Computed values

r2SCAN+rVV10 run on otherwise H-covered Si(001)-2×1, band of the Si-B stretch of BH2 bonded to Ge and Si (mixed with the skeletal bend at Ge bonded to B and two Si; motion of the slab's own bonds; one mode per cell) at the reacting site after the step BH3(g) → BH2* + H* (at the two atoms of one dimer (bare Si and bare Ge)), 2.4 nm² cell (remark: not checked against measurements; this method's intensities are noisy on Si and Ge, and weak ones by twofold or more; the product may have lower forms) finished: absolute IR intensity A per cell (E-field perpendicular to the surface) = 1.0 km/mol
GGA-PBEsol run on Q³ α-cristobalite SiO₂(101) surface (4.9 SiOH nm⁻²), band of the torsion of OH bonded to Si (the higher in wavenumber of 2 such; one mode per cell) at the reacting site after the step O-Hf(C5H5)(NMe2)2* → O-HfH(C5H5)(NMe2)* + MeN=CH2 (earlier: HfCp(NMe2)3 binds at O-H and loses NMe2 as HNMe2), 1.6 nm² per periodic cell (remark: not checked against measurements; the product may have lower forms; less sure, as it couples to atoms that were held) finished: absolute IR intensity A per cell (E-field perpendicular to the surface) = 1.2 km/mol